| Formula | Symmetry | System | Method | Remark | Result | measured |
|---|---|---|---|---|---|---|
| molybdenum(IV) sulfide | - | freestanding sheet | revPBE | - | ionization potential (IP) 5.83 eV | - |
| Cd4Se3S | Pm-3m | neutral Se vacancy, 32-atom cell, from the pure elements | PET-OMAD-S (machine-learned potential) | - | formation energy 1.85 eV | - |
| AgAl(11-20) surface | R-3m | d_slab = 8.8 Å | DFT (PBEsol) | - | E_surf 1.06 J m⁻² | - |
| GeSiW | I4mm | - | DFT (PBEsol) | - | E_form -0.21 eV/atom | - |
| GeN2OSi(100) surface | P21 | d_slab = 14.4 Å | DFT (PBE) | - | calculated min. direct gap 3.168 eV | - |
| zirconium oxide | P42/nmc | neutral lithium interstitial defect (Li_i), supercell of 48 atoms, under zirconium-rich conditions | SevenNet-l3i5+D3(BJ) (machine-learned potential) | - | formation energy -0.05 eV | - |
| β-As2BaZn2(101) surface | I4/mmm | d_slab = 7.8 Å | DFT (PBEsol) | - | E_surf 0.63 J m⁻² | - |
| wurtzite Si0.5Ge0.5 | - | aluminum substitutional on silicon (Al_Si), 1 out of 18 | DFT (PBEsol) | - | cell parameter a 3.914 Å; length of lattice vector c 6.493 Å; doped-site bond distance d_avg, averaged over the 4 nearest neighbours 2.451 Å; relative change in volume per atom 0.532 % | - |
| Ga3In2Sc3 | P-6m2 | cadmium substitutional on indium (Cd_In) (site 2 of 2), 25% Cd substitution | DFT-LDA | - | cell parameter a 6.286 Å; length of lattice vector c 4.584 Å; doped-site bond distance d_avg, averaged over the 12 nearest neighbours 3.044 Å; relative change in volume per atom -0.611 % | - |
| GaAlP2 | P-4m2 | Si substituting for Ga, 1 in 8 | DFT (PBE) | doubtful | substitutional energy 1.42 eV | - |
| rhombohedral Al4C3 | R-3m | N substituting for C (5-fold site), under +1.5% of biaxial strain in the (0001) plane, 1 in 12 | DFT (PBEsol) | - | substitutional energy -1.63 eV | - |
| Ag2Al5Cu3 | C2/m | - | revPBE+D3(BJ) | - | calculated energy band gap 0.00 eV | - |
| MoN4TaW2 | Amm2 | carbon substitutional on nitrogen (C_N) (next to 2 Ta and 4 W), 8.33% C substitution | DFT (r2SCAN) | - | electronic density of states near the Fermi level (within about 0.4 eV) 0.402 states/eV per atom | - |
| Ga2IrLi(110) surface | Fm-3m | d_slab = 10.6 Å | DFT (r2SCAN) | - | electronic density of states near the Fermi level (within about 0.2 eV) 0.384 states/eV per atom | - |
| CoNiGeSi | P21 | (100) surface, 4.5 Å film | DFT (PBEsol) | - | calculated energy band gap 0.00 eV | - |
| caesium triiodide(010) surface | Pnma | d_slab = 10.2 Å | DFT (PBEsol) | - | average nearest-neighbor distance 3.129 Å; extent of the slab's atomic coordinates along the surface normal 6.902 Å; minimum nearest-neighbour distance 2.883 Å | - |
| AsCdP | I212121 | - | DFT (PBEsol) | - | calculated energy band gap 0.49 eV | - |
| CaF2 | Pmc21 | (010) surface, 4.2 Å film | HSE06@PBE | - | calculated min. direct gap 8.368 eV | bulk CaF2 (fluorite, Fm-3m): smallest direct gap = 11.7 eV (single crystal, Γ15-Γ1 interband transition, above exciton peak, reflection spectra) |
| Nb2Ru2TaW | P4mm | - | DFT (PBEsol) | - | electronic density of states near the Fermi level (within about 0.4 eV) 0.867 states/eV per atom | - |
| ordered InP0.5As0.5(110) surface | I-42d | d_slab = 8.6 Å | PET-OMat-S+D3(BJ) (machine-learned potential) | - | E_surf 0.71 J m⁻² | - |
| orthorhombic platinum monosilicide | - | neutral hydrogen interstitial defect (H_i), supercell of 32 atoms, under silicon-rich conditions | DFT (PBE) | - | formation energy 1.60 eV | - |
| LiNaO6Ta2 | R3 | - | MACE-MPA-0 (machine-learned potential) | - | C44 65.37 GPa; maximum zone-centre vibrational frequency of the computational cell 916.8 cm^-1; polycrystalline Poisson's ratio ν (Hill average) 0.222; speed of sound (longitudinal, polycrystalline) 5.347 km/s; aggregate shear-wave velocity VS 3.197 km/s; ΘD (elastic) 463.8 K | - |
| AlInO3 | Cm | - | DFT (PBEsol) | - | atomic volume 11.1 Å^3/atom | - |
| InKS2(11-20) surface | R-3m | d_slab = 3.9 Å | DFT (PBE) | - | conduction band minimum below the vacuum level 2.72 eV | - |